AgMnSe2 (11-20) surface (P-3m1, trigonal), 7.5 Å film | PBEsol+DMFT | maximum long-time d-shell magnetic moment in the paramagnetic phase: 4.051 μB | maximum instantaneous local moment of a d shell: 4.156 μB
AsGeNSr2 (010) surface (P2_1/m, monoclinic), 5.9 Å film | mBEEF | calculated band gap: 0.64 eV